DFT results

PET-OMAD-S (machine-learned potential) gives RbTaF₃ [Pm3̄m] ((001) in-plane biaxial strain of -0.75%) (remark: without LO-TO splitting) a top zone-centre optical mode of 470 1/cm.